Computed values

When the reaction N-H* + SiMe2(NMe2)2 → N-SiMe2(NMe2)* + HNMe2 (first ligand exchange) on β-Si3N4(0001) with mixed NH2 (6.0 per nm²) and NH (6.0 per nm²) termination (lateral cell area of 1.50 nm²) is calculated with rev-vdW-DF2//r²SCAN+rVV10 (remark: r2SCAN+rVV10 missed its lab check on barriers), the barrier height referenced to the adsorbed state is 1.69 eV, the apparent activation energy (TS relative to the separated reactants) is 1.15 eV, the reverse activation barrier measured from the adsorbed final state is 1.76 eV and the maximum uphill energy along the full pathway through desorption, from any state to any later one is 1.69 eV.
We ran rev-vdW-DF2 on the reaction TaI5(g) + 13/4 SiH3CH3(g) → TaSi2(s) + 5/4 SiI4(g) + 13/4 H2(g) + 13/4 CH4(g) (remark: this method missed its lab check, putting depositions too far uphill) and found that its electronic energy of reaction is -2.55 eV, its ΔrG at 200 °C, pi = 1 bar for every gas is -4.08 eV, its ΔrG at 300 °C, pi = 1 bar for every gas is -4.40 eV and its ΔrG at 400 °C, pi = 1 bar for every gas is -4.72 eV.
We ran transition-state theory on ωB97M-V//r²SCAN+rVV10 on the reaction OH* + aniline → NHPh* + H2O on (3 OH + 1 H2O) per 4 top Ga atoms on GaN(0001) (1.05 nm² supercell, gas pressure 10 Pa) (remark: r2SCAN+rVV10 missed its lab check on sticking probabilities; other bonds change too; the polar slab has an unscreened field; the slab has a lower form) and found that its log10 of the net rate per site in s⁻¹ at 150 °C, for this reaction in the absence of competing ones is -9.5, its log10 of the net rate per site in s⁻¹ at 250 °C, for this reaction in the absence of competing ones is -8.3, its log10 of the net rate per site in s⁻¹ at 350 °C, for this reaction in the absence of competing ones is -7.5 and its log10 of the net rate per site in s⁻¹ at 450 °C, for this reaction in the absence of competing ones is -6.9.
We ran r2SCAN on La3MgBi5 [P63/mcm] (remark: without dispersion, so weakly bound layers or chains may lie too far apart) and found that its lattice parameter a is 9.866 Å and its c-axis length is 6.583 Å.
When a Ge dangling bond backed by two Si and one Ge near the interface of SiO2 on relaxed Si0.25Ge0.75(001) (1.4 Å from interface 1 on the Si0.25Ge0.75 side) is calculated with HSE06 (remark: one site in one model), the total spin magnetization in charge state -1 is 0.00 Bohr magnetons, the d(Ge–Si), shortest bond of the Ge atom, q = -1 is 2.417 Å and the atomic charge of Ge in the intrinsic atomic orbital basis, charge state -1 is -0.23 e.
We ran B2GP-PLYP-D3(BJ)//ωB97X-D3(BJ) on gaseous BMe(NEtMe) (name: (ethylmethylamido)(methyl)boron) (remark: not checked against measurements; more diffuse functions might bind the anion more; the ion is at best metastable) and found that its EA (adiabatic) is -0.19 eV and its E(neutral) − E(anion) at the anion's equilibrium geometry is 0.03 eV.
We ran RPBE ΔSCF on r²SCAN+rVV10 geometries on a C atom (in C2H6N; bonded to 3 H and N; one of 2 alike) of reacted Sn(NMe2)4 (split into C6H18N3Sn (on Ir) and C2H6N (on Ir)) on uncovered (111) face of iridium (adsorbed at a surface density of 0.98 × 10¹⁴ per cm²) (remark: its lab check passed, but had no case like this; other products may be lower) and found that its binding energy Eb of the carbon 1s level with respect to the Fermi energy after calibration to one experimental line is 285.00 eV.
When a freestanding 1.07 nm thick membrane with (001) surface orientation, made of orthorhombic titanium disilicide [#70] (slab of 5 atomic planes plus an ordered array of 5.1 hydrogen adatoms per nm² on the upper face, indexed with a shortest and c longest) is calculated with PBEsol on rescaled r²SCAN geometries (remark: this method missed its lab check on elements' work functions), the average work function of the top and bottom surfaces is 3.88 eV.
When an interfacial Si dangling bond with two Si and one Ge neighbours at SiO2 on Si0.75Ge0.25(110) coherently strained to Si (0.8 Å into the Si0.75Ge0.25 from interface 2, total charge 0, reaction: Si• + H2 → Si-H + H) is calculated with r²SCAN + harmonic transition-state theory (remark: one path at one site in one model; the released atom ends up bonded, not free; only H's modes are counted; no tunnelling; the same calculation in HSE06 missed its lab check), the kf,H/kf,D at 125 °C is 4.2, the kf,H/kf,D at 400 °C is 2.8, the deuterium kinetic isotope effect (kH/kD) for the backward reaction at 125 °C is 3.5 and the deuterium kinetic isotope effect (kH/kD) for the backward reaction at 400 °C is 2.2.
When wurtzite Al0.75Sc0.25N with Ge on 6.25% of the cation sites and compensating vacancies on 2.08% of the cation sites (stress-free, one quasi-random Al32Sc12Ge3N48 cell) is calculated with r²SCAN+rVV10, the mean Z* of N normal to the c axis is -2.69 e and the average cc component of the Born effective charge tensor of N is -2.85 e.
When the aqueous cleavage of the Si-Cl bond of Si(SiH3)3-Cl (a cluster model of silicon after a halogen's etch) by OH⁻ (3 further explicit waters, etchant at 1 mol/L, direct path with no adduct) is calculated with r²SCAN-D4/SMD//B3LYP-D4 (remark: this method missed its lab check), the Gibbs free energy of the reactant complex relative to the separated reactants at 25 °C is 41.9 kJ/mol and the G_rel of the product complex (25 °C, reference: infinitely separated reactants) is -71.2 kJ/mol.
When the gas-phase dissociation TiMeCl2⁻ → TiCl2 + CH3⁻ is calculated with ωB97M-V//ωB97X-D3(BJ) (remark: not checked against measurements), the dissociation energy at 0 K is 4.03 eV.
We ran transition-state theory on HSE06-D3(BJ)//r²SCAN+rVV10 on tris(dimethylamino)silane adsorbed on a full inhibitor layer of (dimethylamino)trimethylsilane (bound by SiMe3(NMe2) + H* → SiC3H9* + C2H7N; 2.8 per nm²), less one molecule per cell, on a-SiO2 (4.1 OH/nm²) (slab cell with a surface area of 1.45 nm²) (remark: not checked against measurements; one patch of a glass that a learned potential made; the slab has a lower form; with estimated vibrations) and found that its Arrhenius Ea for molecular desorption at 250 °C is 0.65 eV, its log10(k_des/s⁻¹) for molecular desorption at 150 °C is 10.6, its log10(k_des/s⁻¹) for molecular desorption at 250 °C is 12.1 and its log10(k_des/s⁻¹) for molecular desorption at 350 °C is 13.1.
When thermal ALD of Rh on Rh(111) from Rh(acac)(CO)2, then O3 (doses: 10 Pa for 2 s then 100 Pa for 10 s, with 5 s purges, acac: acetylacetonate) is calculated with a mean-field microkinetic model on optB88-vdW//rev-vdW-DF2 (worse than guessing on published processes) (remark: this model missed its lab check; the model has no sink for the precursor's carbon, so any that stays limits growth; unlimited, CVD-like growth from an endless supply of gas, with solid C favoured), the net Rh GPC at 300 °C is 26 atoms/nm² and the net Rh GPC at 400 °C is 510 atoms/nm².
When the reaction Ru(EtCp)2 → C14H17Ru* + H* (by C-H scission; Ru(EtCp)2 = bis(ethylcyclopentadienyl)ruthenium) at a full inhibitor layer of aniline (bound by aniline → C6H6N* + ½ H2; 1.9 per nm²) on clean (0001) facet of Ru (1.57 nm² supercell, gas pressure 10 Pa) is calculated with transition-state theory on r²SCAN+rVV10 (remark: not checked against measurements; with estimated vibrations), the log10(k_rev/s⁻¹) at 250 °C is 5.8 and the log10 of the reaction probability at 250 °C is 0.0.
When a Si dangling bond (backed by two Ge and one Si) with added O near the interface of HfO2/SiO2 on Si0.75Ge0.25(001) strained to Si (0.6 Å into Si0.75Ge0.25 from interface 4, the lower-side (001) Si0.75Ge0.25–SiO2 interface) is calculated with HISS (remark: one site in one model; the site was built around H, so may be tight; a lower structure may be missing; the passivant also bonds to other atoms; not checked against measurements), the energy change upon passivation, with atoms supplied by or released as O2 molecules and the Fermi energy at the center of the Si0.75Ge0.25 bandgap (negative when exothermic) is -5.05 eV and the passivation reaction energy (negative if exothermic) from H2O, releasing H2 (Fermi level at mid-gap of Si0.75Ge0.25) is -2.29 eV.
We ran r²SCAN+rVV10 on SiMe4 adsorbed on TiN(111), with a full layer of NH in the places of the next N (coverage 1.08 per nm², intact) (remark: not checked against measurements; an idealized termination) and found that its adsorption energy (negative if bound) is -0.46 eV.
We ran optB88-vdW//r²SCAN+rVV10 on the reaction Si-H* + Ru(EtCp)(dmpd) → Si-Ru(dmpd)* + EtCpH (with further changes of bonds; Ru(EtCp)(dmpd) = (2,4-dimethylpentadienyl)(ethylcyclopentadienyl)ruthenium) on Si(100)-(2×1):H with one H per dimer atom (slab cell with a surface area of 1.18 nm²) (remark: not checked against measurements; other bonds change too) and found that its overall energy change of reaction from isolated reactants to isolated products is 0.46 eV and its E_des of the gaseous product is 0.44 eV.
When S on the O site in rhombohedral yttrium oxide fluoride is calculated with r2SCAN, the d_min(S–Y), q = -1 is 2.50 Å, the off-centre displacement of the S atom at charge -1 is 0.32 Å, the d_min(S–Y), q = -2 is 2.51 Å, the off-centre displacement of the S atom at charge -2 is 0.35 Å, the d_min(S–Y), q = -3 is 2.53 Å and the off-centre displacement of the S atom at charge -3 is 0.37 Å.
We ran r2SCAN on Al3Ti [I4/mmm] (D022 structure) (remark: not checked against measurements) and found that its bulk ballistic G/A along [010] (T = 300 K) is 0.551 ×10¹⁵ S/m².
When Al on Ga's site next to a vacancy of Ga in InGaZnO4 [P2/m] (Ga and Zn ordered in rows, charge -2, spin 1/2, about Cs symmetry, nucleus: Al with 5 O at 1.81 to 1.91 Å, part of the defect, 1.83 Å from the atom with the most spin) is calculated with DD-PBE0 on HSE06 geometries (remark: the sign means little, as η is near 1), the ²⁷Al nuclear quadrupole coupling constant (NQCC) is 6.49 MHz.
We ran LAK + Boltzmann transport with a constant mean free path on hexagonal Sc2Ru12P7 [#174] (r2SCAN-relaxed structure) (remark: the same calculation in r2SCAN missed its lab check; so anisotropic that a polycrystal's value can lie far from the mean) and found that its ordinary low-field Hall coefficient RH for B ∥ a at 295 K (negative for electrons) is 4.86 ×10⁻¹⁰ m³/C, its RH (ordinary, B → 0, B ∥ c, T = 295 K, negative if electron-like) is 10.1 ×10⁻¹⁰ m³/C and its direction-averaged ordinary low-field Hall coefficient RH at 295 K (negative for electrons) is 6.60 ×10⁻¹⁰ m³/C.
When the aqueous conversion of [Al(C2HO4)(H2O)4]²⁺ (octahedral, singlet, ligand bound by 2 carboxyl O, protonated at carboxyl O) to [Al(C2HO4)(H2O)5]²⁺ (octahedral, singlet, ligand bound by 1 carboxyl O, protonated at carboxyl O) (balanced by liquid water; ligand, in any protonation state: oxalate) is calculated with PBE0-D3(BJ)/SMD//B3LYP-D4 with no outer waters (remark: not checked against measurements), the ΔG° at 25 °C is -2.9 kJ/mol.
When an O atom (bonded to 4 In at 2.11 to 2.22 Å) in a-In-Ga-O (cation ratio In:Ga = 1:1) (defect-free, melt-quenched sample 3) is calculated with r2SCAN (remark: such values missed their lab check; a learned potential made the glass), the oxygen-17 quadrupolar coupling C_Q is 2.46 MHz and the electric field gradient asymmetry parameter is 0.38.